Computed values

| compound | space group | system | method | remark | result |
|---|---|---|---|---|---|
| δ′-niobium nitride(10$\bar{1}$0) surface | P6$_{3}$/mmc | 5.2 Å thin film | DFT (PBE) | - | mean NN distance 2.132 Å; slab thickness d between the centres of the outermost atoms 3.785 Å; shortest interatomic contact 2.116 Å |
| Bi$_{3}$TeSe$_{2}$ | P3m1 | - | GFN1-xTB (tight binding) | - | shear modulus (VRH average) 18.35 GPa; Young's modulus (Voigt–Reuss–Hill average) 50.37 GPa; C$_{11}$ 98.70 GPa; C$_{12}$ 49.29 GPa; C$_{13}$ 56.71 GPa; C$_{33}$ 74.99 GPa |
| ordered Hf$_{0.25}$Zr$_{0.75}$O$_{2}$ | Pmm2 | Y-on-Zr substitution (site 2 of 2), 1 out of 6 | SCAN | doubtful: it includes the strain energy of another functional's geometry | substitution energy 2.42 eV |
| ordered Si$_{0.5}$Ge$_{2.5}$N$_{4}$ | Pm | neutral N vacancy (site 3 of 8), relative to the pure elements, supercell of 28 atoms | DFT (PBEsol) | doubtful | E$_{form}$ 2.46 eV |
| lithium copper aluminum arsenide Li$_{2}$CuAlAs$_{2}$ | R3m | - | DFT (PBE) | - | density of states within about 0.2 eV of the Fermi energy 0.049 states/eV per atom |
| rock salt tin telluride | - | neutral Te vacancy, supercell size: 32 atoms, chemical potential limit: Sn-rich | DFT (PBEsol) | doubtful | E$_{form}$ 1.50 eV |
| intermetallic NaCdGa$_{2}$ | Fm$\bar{3}$m | - | DFT (PBE) | - | density of states within about 0.4 eV of the Fermi energy 0.433 states/eV per atom; shear modulus (VRH average) 6.35 GPa; Young's modulus (Voigt–Reuss–Hill average) 17.93 GPa; C$_{11}$ 35.92 GPa; C$_{12}$ 33.06 GPa; C$_{44}$ 14.99 GPa |
| AlBP2 | C2/m | (100) surface, 17.6 Å film | PBE+D3 | - | theoretical bandgap energy 0.00 eV |
| In$_{2}$PBr | Pmn2$_{1}$ | - | PBEsol+D3(BJ) | - | theoretical direct band gap 1.074 eV |
| La$_{4}$Se$_{3}$O$_{4}$ | Amm2 | neutral La vacancy (site 1 of 3), 33-atom supercell | DFT (PBEsol) | - | average outward displacement of the defect's nearest neighbors 0.309 Å; largest displacement magnitude among host-lattice atoms 0.680 Å |
| TiSiC2 | R3m | (11-20) surface, 9.6 Å film | MACE-MPA-0 (machine-learned potential) | - | E$_{surf}$ 1.87 J/m^2 |
| Zr2VSe6 | - | sheet | DFT (LDA) | - | net spin moment 0.13 μ_B/atom |